Simulation summary

| Compound | Case | Method | Remark | Result |
|---|---|---|---|---|
| vacancy–substitutional complex V_Se–Nb_W in a freestanding 2H-WSe2 sheet | - | HSE06 | such sites, shapes and spins missed their lab check | total magnetic moment (spin only) in charge state -1 0.0 μ_B; nearest-neighbor distance of the Nb atom (to Se) in the -1 charge state 2.55 angstrom; net Bader charge of Nb in the -1 charge state 1.39 e |
| an O vacancy with added 2 F near the interface of amorphous Al2O3 on amorphous InGaZn4O7 | 0.2 Å into the amorphous Al2O3 from interface 1 | HSE06 | one site in one model | net spin moment, q = +2 0.00 μ_B |
| S vacancy near the interface of amorphous HfO2 on single-layer MoS2 | 1.5 Å inside the 1L-MoS2 from interface 2, site with 3 bonds to Mo | HSE06+D3(BJ) | one site in one model | net spin moment, q = 0 0.00 μ_B; shortest Mo···Mo separation across the vacancy, charge state 0 3.06 angstrom |
| one Se atom on free-standing pristine hexagonal bilayer SiO2 | where it lands | r²SCAN+rVV10 | - | net spin magnetic moment μs 2 μ_B |
| oxygen vacancy near the a-HfO2/a-Al2O3 interface | 0.3 Å deep in the a-Al2O3 layer measured from interface 2, bonded to 1 Al and 2 Hf | HSE06 | one site in one model; the defect moves or rebonds away from this site | net spin moment, q = +2 0.00 μ_B; min. Al-Hf distance across vacancy (charge state +2) 3.23 angstrom |
| near-interface O vacancy in SiO2/4H-SiC(11-20) | 4.7 Å from interface 2 in a-SiO2, coordinated by 2 Si | HSE06 | one site in one model | net spin moment, q = +2 0.00 μ_B; shortest Si···Si separation across the vacancy, charge state +2 5.28 angstrom |
| vacancy–impurity complex O_B–V_N in 2D h-BN (free-standing monolayer) | - | HSE06 | the same atoms are lower as another defect; such sites, shapes and spins missed their lab check | total magnetic moment (spin only) in charge state -1 1 μ_B; nearest-neighbor distance of the O atom (to N) in the -1 charge state 1.33 angstrom; net Bader charge of O in the -1 charge state -0.45 e; total magnetic moment (spin only) in charge state -2 0.0 μ_B; nearest-neighbor distance of the O atom (to N) in the -2 charge state 1.35 angstrom; net Bader charge of O in the -2 charge state -0.73 e |
| single Ga interstitial in amorphous SiOₓ, x = 1.5 | charge state +3, averaged over the lowest-energy site in each cell | r2SCAN | the glass is a bond-switching model | total spin moment M_tot 0 μ_B |
| Pt on S's site in free-standing monolayer 2H-MoS2 | - | HSE06 | such sites, shapes and spins missed their lab check | total magnetic moment (spin only) in charge state -1 1 μ_B; nearest-neighbor distance of the Pt atom (to Mo) in the -1 charge state 2.59 angstrom; net Bader charge of Pt in the -1 charge state -0.44 e |
| single Se atom on freestanding graphene with one N-substituted nanopore (six-carbon ring removed, all 6 rim C atoms replaced) | at its deepest site | r²SCAN+rVV10 | the spin state depends on the k-mesh | net spin magnetic moment μs 0.98 μ_B |
| Fe interstitial inside the layer of free-standing monolayer 2H-MoTe2 | - | HSE06 | such sites, shapes and spins missed their lab check | total magnetic moment (spin only) in charge state 0 2 μ_B; nearest-neighbor distance of the Fe atom (to Mo) in the 0 charge state 2.38 angstrom; net Bader charge of Fe in the 0 charge state 0.20 e; nearest-neighbor distance of the Fe atom (to Mo) in the -1 charge state 2.41 angstrom; net Bader charge of Fe in the -1 charge state 0.24 e; nearest-neighbor distance of the Fe atom (to Mo) in the -2 charge state 2.60 angstrom |
| interstitial H near the orthorhombic Hf0.5Zr0.5O2(100)/amorphous SiO2 interface | distance to interface 2 = 2.7 Å, in a-SiO2, CN(O) = 1 at q = +1, CN(Si) = 1 and CN(Zr) = 1 at q = -1 | HSE06 | one site in one model; its depth differs with its charge | net spin moment, q = +1 0.00 μ_B; shortest bond length of the H atom, to O, charge state +1 0.964 angstrom; net atomic charge on the H atom from IAO population analysis, charge state +1 0.40 e |
| N dangling bond (backed by three Ga) near the interface of SiO2 on GaN(1-100) | 1.0 angstroms inside the GaN from interface 1 | HSE06 | one site in one model | net spin moment, q = -1 0.00 μ_B; shortest bond length of the N atom, to Ga, charge state -1 1.846 angstrom; net atomic charge on the N atom from IAO population analysis, charge state -1 -0.92 e |
| an N vacancy near the interface of Al2O3 on GaN(0001) | 3.5 Å into the GaN from interface 2, the N face, (000-1), of GaN against Al2O3, at a site bonded to 4 Ga | HSE06 | one site in one model | net spin moment, q = +3 0.00 μ_B; shortest Ga···Ga separation across the vacancy, charge state +3 3.73 angstrom |
| SiO2 on Si(110) | Si dangling bond (backed by three Si, a centre of the Pb family) near the interface, 0.8 Å into the Si from interface 2 | HSE06 | one site in one model | net spin moment, q = -1 0.00 μ_B; shortest interatomic distance from the Si atom to a bonded neighbor, Si, charge state -1 2.339 angstrom; net atomic charge on the Si atom from IAO population analysis, charge state -1 -0.33 e |
| one B atom on free-standing pristine hexagonal bilayer SiO2 | at its deepest site | rev-vdW-DF2 on r²SCAN+rVV10 geometries | - | net spin magnetic moment μs 1 μ_B |
| Ge_P point defect in unsupported 1L black phosphorus | - | HSE06 | such sites, shapes and spins missed their lab check | total magnetic moment (spin only) in charge state -1 0.0 μ_B; nearest-neighbor distance of the Ge atom (to P) in the -1 charge state 2.39 angstrom; net Bader charge of Ge in the -1 charge state 0.53 e |
| As dangling bond (backed by one As, one Ga and one In) with O in place of the As near the interface of Al2O3 on As-terminated In0.5Ga0.5As(001) | 0.9 Å inside the In0.5Ga0.5As from interface 1, where its top As-terminated (001) surface meets Al2O3 | HSE06 | one site in one model | net spin moment, q = -2 0.00 μ_B; shortest bond length of the O atom, to Ga, charge state -2 1.817 angstrom; net atomic charge on the O atom from IAO population analysis, charge state -2 -0.84 e |
| missing O atom with N added, near the boundary of amorphous SiO2 on amorphous InGaZnO4 (model 2) | within non-crystalline SiO2, 5.7 Å from interface no. 1 | HSE06 | one site in one model | net spin moment, q = +1 2 μ_B; shortest bond length of the N atom, to Si, charge state +1 1.794 angstrom; net atomic charge on the N atom from IAO population analysis, charge state +1 -0.34 e; largest atomic Hirshfeld spin population, on N, charge state +1 1.54 μ_B |
| one N atom on free-standing pristine monolayer 1H-WS2 | at the transition state for passing through | HSE06-D3(BJ) on r²SCAN+rVV10 geometries | bonds of the sheet break open | net spin magnetic moment μs 1 μ_B; theoretical occupied–unoccupied gap at the Brillouin-zone centre (81-atom periodic sheet) 1.24 eV |
| S-substitutional Ti in freestanding ML 1T-SnS2 | - | HSE06 | the same atoms are lower as another defect; such sites, shapes and spins missed their lab check | total magnetic moment (spin only) in charge state +2 0.0 μ_B; nearest-neighbor distance of the Ti atom (to S) in the +2 charge state 2.26 angstrom; net Bader charge of Ti in the +2 charge state 1.65 e; total magnetic moment (spin only) in charge state +1 1 μ_B; nearest-neighbor distance of the Ti atom (to S) in the +1 charge state 2.38 angstrom; net Bader charge of Ti in the +1 charge state 1.54 e |
| Si4O5N2/Si(001) | Si dangling bond (backed by three Si, a centre of the Pb family) with added Cl near the interface, d_int = 0.9 Å (in Si, from interface #1) | HSE06 | one site in one model | net spin moment, q = 0 0.00 μ_B; shortest bond length of the Cl atom, to Si, charge state 0 2.098 angstrom; net atomic charge on the Cl atom from IAO population analysis, charge state 0 -0.25 e |
| S-substitutional C in freestanding ML 1T-ZrS2 | - | HSE06 | the same atoms are lower as another defect; such sites, shapes and spins missed their lab check | total magnetic moment (spin only) in charge state +2 0.0 μ_B; nearest-neighbor distance of the C atom (to S) in the +2 charge state 1.87 angstrom; net Bader charge of C in the +2 charge state -1.01 e; total magnetic moment (spin only) in charge state +1 1 μ_B; nearest-neighbor distance of the C atom (to S) in the +1 charge state 1.78 angstrom; net Bader charge of C in the +1 charge state -1.14 e |
| V_O near an interface of HfO2/SiO2/Si(110) | 0.6 Å into the amorphous SiO2 from interface 2, the first interface of SiO2 with HfO2, at a site bonded to 2 Hf + 1 Si | HSE06 | one site in one model | net spin moment, q = 0 0.00 μ_B; min. Si-Hf distance across vacancy (charge state 0) 2.75 angstrom |
| W-substitutional Sc in freestanding ML 2H-WS2 | - | HSE06 | may be a broken-symmetry spin state; such sites, shapes and spins missed their lab check | total magnetic moment (spin only) in charge state -1 0.0 μ_B |
| oxygen vacancy with incorporated hydrogen near the interface between amorphous HfO2 and the amorphous InGa3Zn2O8 beneath it | within non-crystalline InGa3Zn2O8, 0.7 Å from interface no. 1 | HSE06 | one site in one model; the passivant doesn't stay bonded at the defect; its depth differs with its charge | net spin moment, q = +3 0.00 μ_B; shortest bond length of the H atom, to O, charge state +3 0.971 angstrom; net atomic charge on the H atom from IAO population analysis, charge state +3 0.38 e |
| defect complex of Sn_Ga and H near the interface of amorphous Al2O3 on amorphous InGa3Zn2O8 | within non-crystalline InGa3Zn2O8, 6.3 Å from interface no. 1 | HSE06 | one site in one model; its depth differs with its charge | net spin moment, q = +2 0.00 μ_B |
| one He atom on free-standing monolayer h-BN with a single N vacancy | the relaxed defect's two sides differ, and one is called the upper, in its physisorption well on the upper side | rev-vdW-DF2 on r²SCAN+rVV10 geometries | - | net spin magnetic moment μs 1 μ_B |
| Ir on Pt's site beside a vacancy of S in free-standing monolayer 1T-PtS2 | - | HSE06 | such sites, shapes and spins missed their lab check | total magnetic moment (spin only) in charge state -1 0.0 μ_B; nearest-neighbor distance of the Ir atom (to S) in the -1 charge state 2.29 angstrom; net Bader charge of Ir in the -1 charge state 0.52 e; total magnetic moment (spin only) in charge state -2 1 μ_B; nearest-neighbor distance of the Ir atom (to S) in the -2 charge state 2.27 angstrom; net Bader charge of Ir in the -2 charge state 0.53 e |
| Ge dangling bond with two Ge and one Si back-bond near the SiO2/Si0.25Ge0.75(001) interface, the Si0.25Ge0.75 relaxed | 0.5 angstroms inside the Si0.25Ge0.75 from interface 2 | HSE06 | one site in one model | net spin moment, q = -1 0.00 μ_B; shortest bond length of the Ge atom, to Si, charge state -1 2.399 angstrom; net atomic charge on the Ge atom from IAO population analysis, charge state -1 -0.26 e |
| defect complex of N_O and F near the interface of amorphous Al2O3 on amorphous InGaZnO4 | within non-crystalline InGaZnO4, 0.2 Å from interface no. 1 | HSE06 | one site in one model | net spin moment, q = +1 1 μ_B; largest atomic Hirshfeld spin population, on N, charge state +1 0.66 μ_B |
| an O vacancy near the interface of amorphous HfO2 on amorphous InGaZn4O7 | 3.1 Å into the amorphous HfO2 from interface 2, at a site bonded to 3 Hf + 1 Zn | HSE06 | one site in one model | net spin moment, q = 0 0.00 μ_B; min. Zn-Hf distance across vacancy (charge state 0) 2.87 angstrom |